DFT results

When the reaction Al(NH2)2* + F* + NH3(g) → Al(NH2)3* + HF(g) at a top Al atom (originally bonded to 3 F and 3 O) on (0001) surface of fluorinated α-Al2O3, 10.2 F atoms/nm² (restructured surface, 1.37 nm² supercell) is calculated with ωB97M-V//r²SCAN+rVV10 (remark: not checked against measurements; the surface has many rebuilt forms, and lower ones may exist), the ligand-uptake reaction energy is 0.85 eV.